Computed values

r2SCAN+rVV10 gives the (0001) surface of rhombohedral RuSr₂Si (R3m) a surface energy γ of 0.47 J m-2.
DFT-r2SCAN gives the (101) surface of tetragonal ZnCdMgF₆ (P4₂nm) a surface energy γ of 0.71 J m-2.
DFT-r2SCAN gives the (111) surface of Li9Zn7N8 (F-43m) a surface energy γ of 0.82 J m-2.
DFT-r2SCAN predicts that the (201) surface of tetragonal Y₂SrGe₄O₁₂ (P4/nbm) (remark: may be polar) has a surface energy γ of 1.30 J m-2.
DFT-r2SCAN predicts that the (100) surface of spinel Sc₂CdS₄ (remark: may be polar) has a surface energy γ of 0.80 J m-2.
DFT-r2SCAN gives the (101) surface of defect chalcopyrite Al₂HgS₄ a surface energy γ of 0.56 J m-2.
r2SCAN+rVV10 predicts that the (100) surface of Cs2PdBi2 (Cmce) has a surface energy γ of 0.28 J m-2.
DFT-r2SCAN predicts that the (130) surface of orthorhombic CuIr₂B (Cmcm) has a surface energy γ of 2.02 J m-2.
DFT-r2SCAN gives the (0001) surface of YZrRe3Os (R3m) a surface energy γ of 2.47 J m-2.
r2SCAN+rVV10 gives the (311) surface of orthorhombic WNa₅SbSe₈ (Fdd2) a surface energy γ of 0.26 J m-2.
DFT-r2SCAN predicts that the (211) surface of cubic antiperovskite BiBa₃N has a surface energy γ of 0.49 J m-2.
r2SCAN+rVV10 gives the (101̄1) surface of hexagonal Bi₃Th₅ (P6₃/mcm) a surface energy γ of 1.15 J m-2.